DFT results

When the elementary step SiCl4* → SiCl3* + Cl* on the Si termination of Mo3Si(110) at 14.8 nm⁻² F precoverage (A = 1.35 nm²) is calculated with optB88-vdW//rev-vdW-DF2 (remark: the same calculation in rev-vdW-DF2 missed its lab check on clean surfaces' barriers; the layer has a lower arrangement that the search missed; the barrier may be too high, as the path starts above the reactants' lowest state; the surface itself rearranges; the layer rearranges into a higher form than its reference, and a lower one may exist; may include a further rebuilding of the surface; no saddle was found on the path; the clean surface's value is doubtful), the difference in the proposed energy profile's maximum, precovered minus clean surface, with the gas phase as energy zero is 1.87 eV.

We ran optB88-vdW//rev-vdW-DF2 on bond scission in Co(CH2CHCH2)(CO)3* to give Co(CH2CHCH2)(CO)2* and CO* on Si-terminated CoSi2(111) with a pre-existing I adlayer of 6.1 atoms per nm² (A = 1.49 nm²) (remark: the same calculation in rev-vdW-DF2 missed its lab check on clean surfaces' barriers; the barrier may be far too high, as the path may not begin at the reactant's lowest pose; the layer rearranges into a higher form than its reference, and a lower one may exist; the search may have missed a lower arrangement of the layer; no saddle was found on the path; it binds differently on the clean surface) and found that its difference in the proposed energy profile's maximum, precovered minus clean surface, with the gas phase as energy zero is 0.82 eV.

When RuF5* → RuF4* + F* on Ru/Si-terminated CsCl-type RuSi(110) with 10.3 F/nm² preadsorbed (A = 0.97 nm²) is calculated with RPBE//rev-vdW-DF2 (remark: the layer has a lower arrangement that the search missed; the surface itself rearranges; counts from the reactant's rearranged layer; the top may be too high, as its layer is in a higher form than the reactant's; the search may have missed a lower arrangement of the layer; may include a further rebuilding of the surface; the layer is metastable; no saddle was found on the path), the difference in the proposed energy profile's maximum, precovered minus clean surface, with the gas phase as energy zero is 0.51 eV.

We ran optB88-vdW//rev-vdW-DF2 on the formation of N2* and O* from N2O* on the Ir(111) slab with EtCp preadsorbed at a surface density of 1.9 nm⁻² (A = 1.61 nm²) (remark: the same calculation in rev-vdW-DF2 missed its lab check on clean surfaces' barriers; no saddle was found on the path; the clean surface's cell may differ in width) and found that its difference in the proposed energy profile's maximum, precovered minus clean surface, with the gas phase as energy zero is -0.33 eV.